DFT results

Formula; Space group; System; Method; Result
CsEuTe₂; P6₃/mmc, hexagonal; uniaxial strain ε = +1.2% along [0001]; PBEsol+SOC; net spin moment 1.55 Bohr magnetons per atom
MoRh₈; I4/mmm, tetragonal; under biaxial strain of -2% in the (001) plane; GFN1-xTB (tight binding); mean atomic volume 14.5 Å^3/atom
Ba4Ga6O12S; I-43m; -; mBJ; "strong-absorption edge at α = 10 × 10⁴ cm⁻¹ 6.144 eV; power reflection coefficient at 589 nm 5.696 %; n(589 nm) 1.627; optical extinction coefficient at a wavelength of 589 nm 0.000; n(193 nm) 2.173; optical extinction coefficient at a wavelength of 193 nm 0.578"
C₆H₅FN₂; P-1, triclinic; 3 GPa; r2SCAN+D3(BJ); mean atomic volume 8.6 Å^3/atom
PbSiC₂; Pmm2, orthorhombic; in the SnSiC₂ lattice; r2SCAN+rVV10; density of electronic states g(E) within roughly 0.2 eV on either side of the Fermi level 0.281 states/eV per atom
CaAg₂Si₂; I4/mmm, tetragonal; +2.4% biaxial strain in (100), no Poisson relaxation; SevenNet-0 (machine-learned potential); "strain energy Es 11.13 meV per atom; average in-plane stress (tensile positive) 3.560 GPa"
SnGeC4; P-3m1; -; LAK; density of electronic states g(E) within roughly 0.4 eV on either side of the Fermi level 0.131 states/eV per atom
LaIn₂; P6/mmm, hexagonal; -; r2SCAN meta-GGA; enthalpy of formation -0.66 eV/atom
In₃B₄N₆As; R3m, rhombohedral; -; DFT (PBEsol); mean atomic volume 11.0 Å^3/atom
PbZnSSe; R3m, rhombohedral; 2 GPa; DFT-LDA; computed direct gap Eg,dir 0.983 eV
ordered Hg₀.₄Zn₀.₆S; R3m, rhombohedral; -; r2SCAN meta-GGA; reciprocal of the direction-averaged inverse hole effective mass 0.384 m_0
Cr₈Al; I4/mmm, tetragonal; -; PET-OMat-S (machine-learned potential); lowest ω_opt(Γ) (< 0 if imaginary) 178.6 cm⁻¹